At the r2SCAN+rVV10 level, the reaction O-H* + Ru(EtCp)2 → O-Ru(EtCp)* + EtCpH (Ru(EtCp)2 = bis(ethylcyclopentadienyl)ruthenium) at a full inhibitor layer of butyl(dimethylamino)dimethylsilane (bound by SiMe2(nBu)(NMe2) + H* → SiC6H15* + C2H7N; 0.7 per nm²) on methylated amorphous SiO₂ with 2.8 Si-CH₃/nm² and 1.4 OH/nm² (model of SiOCH) (1.45 nm² cell) (remark: one patch of a glass that a learned potential made; the slab may have a lower form) shows a reacting H-C distance at the transition state of 1.34 Å, a reacting Ru-O distance at the transition state of 2.15 Å, a reacting O-H distance at the transition state of 1.28 Å, a shortest of 5 reacting Ru–C distances in the TS geometry of 2.30 Å and a longest reacting Ru–C distance at the TS (of 5) of 3.12 Å.